r²SCAN gives O trapped at a vacancy of Ti in TiSi2 (Cmcm) (remark: not checked against measurements) a log₁₀(N_vac/N_host) for a trapped O fraction of 0.5 at T = 100 °C of -14.9, a log₁₀(N_vac/N_host) for a trapped O fraction of 0.5 at T = 400 °C of -8.7 and a log₁₀(N_vac/N_host) for a trapped O fraction of 0.5 at T = 800 °C of -5.8.

RPBE//rev-vdW-DF2 gives the reaction SiH2SiH2* → 2 SiH2* on Co/Si-terminated CoSi(100) precovered with 12.8 Si per nm² (1.17 nm² cell) (remark: the surface itself rearranges) a reaction barrier measured from the adsorbed reactant of 1.22 eV.

transition-state theory on r2SCAN-D4//PBE0-D3(BJ) predicts that the gas-phase reaction AlCl2(NHEt) → AlCl2(NH2) + C2H4 (remark: not checked against measurements) has a log10 k∞ (s⁻¹) at 200 °C of -20.0, a log10 k∞ (s⁻¹) at 300 °C of -14.1 and a log10 k∞ (s⁻¹) at 400 °C of -10.0.

HSE06-D3(BJ)//r2SCAN+rVV10 with a CCSD(T) cluster correction gives the reaction H2S(g) → SH* + H* (dissociative adsorption) at the two atoms of one dimer (bare Si and bare Si) on 2×1-reconstructed Si(001), otherwise Cl-terminated (2.36 nm² surface cell) (remark: not checked against measurements) a reactant adsorption energy (negative if bound) of -1.13 eV and an E_rxn (product vs. separated reactants) of -2.77 eV.

ωB97M-V gives the gas-phase reaction GeH3Br → GeH2 + HBr a magnitude of the imaginary frequency at the transition state of 789 1/cm, a TS Ge-H bond distance (cleaving bond) of 1.716 angstrom, a TS Ge-Br bond distance (cleaving bond) of 2.723 angstrom and a length of the incipient Br-H bond at the first-order saddle point of 1.662 angstrom.

PBEsol ΔSCF on r2SCAN+rVV10 geometries gives a C atom (in C2H5Zn; bonded to 2 H, C and Zn) of reacted ZnEt2 (split into C2H5Zn (on Ir) and C2H5 (on Ir)) on bare Ir(111) surface (surface concentration Γ = 0.98 nm⁻²) (remark: its lab check passed, but had no case like this; other products may be lower) a C 1s binding energy (referenced to the Fermi level, calibrated to one measured line) of 282.91 eV.

r2SCAN on r2SCAN+rVV10 geometries gives an O atom (in O4Ru; bonded to Ru; one of 2 alike) of reacted RuO4 (turned into CH3O4Ru (with CH3 from the slab, on Si)) on amorphous SiO2 with 4.1 Si-CH3 groups/nm² (surface concentration Γ = 0.69 nm⁻²) (remark: one small patch, and a learned potential made the glass; other products may be lower; less sure, as electrons probably drifted into a level that the hole pulls down) a final-state Bader charge of O, including the core-hole charge of -0.42 e and a screening electrons gained by the adsorbate with the core hole (Bader count, which overstates charge transfer) of 0.26.

HSE06 at r2SCAN's lattice gives the strontium–hydrogen complex (Sr(Hf)–H(i)) in ordered Hf0.5Zr0.5O2 (Pc, No. 7) (polar orthorhombic phase, Hf and Zr in alternate (001) planes, charge -3, C1 symmetry, local vibrational mode: the 3rd highest of 3) a harmonic vibrational wavenumber of 1133 1/cm.

transition-state theory on optB88-vdW//r2SCAN+rVV10 predicts that the reaction Ru(C6H6)(chd) → C12H13Ru* + H* (by C-H scission; Ru(C6H6)(chd) = (benzene)(1,3-cyclohexadiene)ruthenium) at a full inhibitor layer of (dimethylamino)trimethylsilane (bound by SiMe3(NMe2) → SiC5H14N* + ½ H2; 1.9 per nm²), less one molecule per cell, on pristine Ru(0001) (surface cell area 1.57 nm², p = 10 Pa) (remark: not checked against measurements; a higher saddle may lie on the way; with estimated vibrations) has an activation energy of the reaction from the adsorbed state, from the local Arrhenius slope at 250 °C of 0.09 eV, a log10 of the forward rate constant from the adsorbed state (s⁻¹) at 250 °C of 12.2, a log10(k_rev/s⁻¹) at 250 °C of 9.5 and a log10 of the reactive uptake coefficient at 250 °C of 0.0.

HISS predicts that sulfur incorporated on the oxygen sublattice in α-Al2O3 (M_tot = 1 μ_B at q = +3, M_tot = 0 μ_B at q = +2, metastable state at q = +3) (remark: one charge is never the lowest (negative U); such values missed their lab check) has a photon energy of vertical emission on electron capture at charge +3, if radiative of 6.42 eV and a vertical photoionization energy for hole emission from charge state +3 of 3.03 eV.

PBEsol on r2SCAN+rVV10 geometries gives a free-standing (001) film of 4 cation layers cut from tetragonal (P42/nmc) HfO2 (indexed on a 3.6 × 3.6 × 5.2 Å cell, with 2 H2O taken up on each face per 25 Å² cell) (remark: not checked against measurements; the film left that phase as it relaxed, and what it became depends on the search) a surface excess energy per unit area relative to the parent crystal and gaseous H2O at 0 K, averaged over both sides of -0.358 J/m^2 and an energy measured from the monoclinic (P21/c) bulk and a reservoir of free H2O at 0 K of -7.0 meV per cation.

r2SCAN+rVV10 predicts that polar orthorhombic ZrO2 whose cation sites are 3.12% Al and 3.12% Sc, with 1.56% of the O sites vacant to compensate (unstressed, disorder represented by a single Zr30AlScO63 quasirandom cell) has an ECN(O) of 3.3 and an average bond length of O of 2.130 angstrom.